Li2PrNdTe4 in P2/m, (001) surface by r²SCAN → surface energy σ 0.35 J/m^2
Sr3Ge2O7 in I4/mmm by r²SCAN → density ρ 5.93 g/cc, decomposition energy (negative if stable) 76 meV/atom, cohesive energy per atom 5.33 eV atom⁻¹
Mg15Te4Se11 in P3m1 by r²SCAN → bulk elastic modulus 45 GPa
Ba1 Cu1 Sb1 Sr2 Te2 in P6_3/mmc, #194 by r²SCAN+rVV10 → E_form -1.51 eV atom⁻¹
In4 O12 Sn3 in P-1, #2 by r²SCAN → net magnetization 0.00 μ_B/atom
beta-krypton difluoride by HSE → calculated bandgap 4.77 eV
As24 Co3 Ir4 Ni1 in R-3, #148 by r²SCAN → V/N 18.5 Å3/atom
Ra5Hg3Sb in Cmmm by r²SCAN+rVV10 → net magnetization 0.00 μ_B/atom
Ge1 Se3 Tb1 in P2_1/c, #14 by r²SCAN+D4 (remark: 4f levels left out) → calculated bandgap 1.78 eV
Li2Mg5Ga4Te12 in P1 by r²SCAN → calculated bandgap 1.94 eV
Nb5 Re3 in Im-3m, #229, O interstitial defect (O_i) by revTPSS → M_tot(host cell + one O atom) − M_tot(host cell) 0.00 μB
Ca2PtCuAs2 in P-6m2, (10-12) surface by r²SCAN → surface energy σ 0.87 J/m^2
B8 Mo1 W1 in P-6m2, #187 by r²SCAN → V/N 8.2 Å3/atom
Ge2 Ir1 Ni1 in Pmn2_1, #31, (001) face by RPBE → RPBE ΔE_ads(*H) -0.26 eV
Pd3AsSe2S3 in P212121 by r²SCAN → density ρ 6.17 g/cc, decomposition energy (negative if stable) 46 meV/atom, cohesive energy per atom 3.55 eV atom⁻¹, DOS at the Fermi level 0.23 per eV per atom
Sc2Ni2In in Cmmm, (010) surface by RPBE → DFT-RPBE adsorption energy Ead of molecularly adsorbed N2 -1.07 eV
Ir3 Mo3 Pd1 in P6_3/m, #176 by r²SCAN+rVV10 → V/N 14.6 Å3/atom
C2 Hf1 Ta2 in R-3m, #166, element: Cu by r²SCAN → average binding energy of interstitial Cu -1.14 eV, volumetric swelling on copper uptake 20.3 %
Cu1 Li1 N4 P2 in I-4, #82 by HSE → calculated bandgap 3.25 eV
Rh1 Te4 Ti2 in C2/m, #12, (101) face by r²SCAN → workfunction 4.56 eV
Cu1 Ga3 O5 in C2/m, #12 by r²SCAN+U+rVV10 → E_form -1.91 eV atom⁻¹
Cd1 N4 Sn2 Zn1 in Pc, #7 by r²SCAN+rVV10 → net magnetization 0.00 μ_B/atom
As4 Hf3 O18 Sn1 in C2/m, #12 by HSE → calculated band gap in the presence of spin-orbit coupling 4.96 eV
cubic stannous tungstate, (211) face by r²SCAN+U+rVV10 → surface energy σ 0.45 J/m^2